Simulation summary

| Compound | Space group | System | Functional | Result |
|---|---|---|---|---|
| Cs₂HgSnTe₄ | I4̄2m | (100)-oriented surface, 13.5 Å thick layer | HISS | calculated bandgap energy 2.03 eV |
| Zr₂V₃Pt | P6₃/mmc | (101̄0)-oriented surface, 13.2 Å thick layer | DFT (r2SCAN) | surface energy σ 2.45 J/m2 |